DFT-PBE predicts that MgCdZnS3 (P3m1) (-1.2% biaxial strain in the (0001) plane) has a hole mass (harmonic mean over directions) of 0.525 m_e, an energy relative to the unstrained cell of 2.505 meV/atom and a mean in-plane stress, positive in tension of -1.318 GPa.
DFT (LDA) gives rhombohedral InGa2AlS6 (R3, No. 146) a mean electron mass of 0.10 electron masses.